First-principles data

| Compound | System | Theory | Remark | log10 of the rate per vacant site in s⁻¹ for barrier crossing from the gas phase, 1 Torr and 150 °C | log10 of the rate per vacant site in s⁻¹ for barrier crossing from the gas phase, 1 Torr and 250 °C | log10 of the rate per vacant site in s⁻¹ for barrier crossing from the gas phase, 1 Torr and 350 °C | log10 of the kinetic constant in s⁻¹ for the adsorbed molecule passing over the barrier at 150 °C | log10 of the kinetic constant in s⁻¹ for the adsorbed molecule passing over the barrier at 250 °C | log10 of the kinetic constant in s⁻¹ for the adsorbed molecule passing over the barrier at 350 °C |
|---|---|---|---|---|---|---|---|---|---|
| amorphous SiO₂ bearing 1.4 free OH groups per nm² | ligand transfer O* + BBr3 → O-BBr2* + Br*, which hands Br to a top Si atom (originally bonded to 4 O), 1.45 nm² supercell | transition-state theory on ωB97M-V//r2SCAN+rVV10 | not checked against measurements; one patch of a glass that a learned potential made; the site is in a strained three-membered ring; the surface is metastable, as it has a lower form | 3.4 | 3.0 | 2.7 | 8.3 | 9.1 | 9.6 |